La3Ti2N6 [I4/mmm, No. 139] | r2SCAN | N 2p orbital occupancy per atom 4.0 | barycentre of the filled part of the N 2p band referenced to the Fermi energy -2.11 eV
Sr2Pt7AlAs3 [I-4m2, No. 119] | r2SCAN | Pt 5d orbital occupancy per atom 9.0 | barycentre of the filled part of the Pt 5d band referenced to the Fermi energy -3.53 eV | Al 3p orbital occupancy per atom 2.1 | barycentre of the filled part of the Al 3p band referenced to the Fermi energy -4.89 eV | As 4s orbital occupancy per atom 1.6 | barycentre of the filled part of the As 4s band referenced to the Fermi energy -12.01 eV
ThPtGa [P-62m, No. 189] | r2SCAN | Ga 4s orbital occupancy per atom 1.1 | barycentre of the filled part of the Ga 4s band referenced to the Fermi energy -6.53 eV | Ga 4p orbital occupancy per atom 2.1 | barycentre of the filled part of the Ga 4p band referenced to the Fermi energy -2.84 eV
LiMgN [Pnma] | r2SCAN | N 2p orbital occupancy per atom 5.0 | VBM-referenced center of mass of the occupied N 2p partial DOS -1.42 eV
Cs2KNpF6 [R-3m, No. 166] | r2SCAN+U | Cs 5p orbital occupancy per atom 5.9 | VBM-referenced center of mass of the occupied Cs 5p partial DOS -10.05 eV | K 3p orbital occupancy per atom 6.0 | VBM-referenced center of mass of the occupied K 3p partial DOS -13.86 eV | Np 6d orbital occupancy per atom 1.0 | VBM-referenced center of mass of the occupied Np 6d partial DOS -6.30 eV
Y2MnCrO6 [P21/c] | r2SCAN+U | Y 4d orbital occupancy per atom 1.2 | VBM-referenced center of mass of the occupied Y 4d partial DOS -4.27 eV | Mn 3d orbital occupancy per atom 4.9 | VBM-referenced center of mass of the occupied Mn 3d partial DOS -4.05 eV | Cr 3d orbital occupancy per atom 4.1 | VBM-referenced center of mass of the occupied Cr 3d partial DOS -2.88 eV
TiMoCo6 [Pmm2, No. 25] | r2SCAN | Ti 3d orbital occupancy per atom 3.0 | barycentre of the filled part of the Ti 3d band referenced to the Fermi energy -2.29 eV | Mo 4d orbital occupancy per atom 5.5 | barycentre of the filled part of the Mo 4d band referenced to the Fermi energy -3.06 eV | Co 3d orbital occupancy per atom 7.8 | barycentre of the filled part of the Co 3d band referenced to the Fermi energy -2.56 eV
Cs4(O2)6Cl [Im-3, No. 204] | r2SCAN | Cs 5p orbital occupancy per atom 6.0 | VBM-referenced center of mass of the occupied Cs 5p partial DOS -8.12 eV | Cl 3p orbital occupancy per atom 5.8 | VBM-referenced center of mass of the occupied Cl 3p partial DOS -1.73 eV | O 2p orbital occupancy per atom 4.0 | VBM-referenced center of mass of the occupied O 2p partial DOS -5.28 eV